DFT results

* trigonal Hf4Mn7Bi4 intermetallic in P-3m1, trigonal: DFT (r2SCAN) largest atomic moment 3.58 μB, magnetisation 0.00 T, size of the spin polarisation at Fermi level 0.00 %
* hexagonal cesium zinc phosphide CsZnP in P6_3/mmc, hexagonal, (11-24) surface: DFT (r2SCAN) surface energy 0.34 J/m2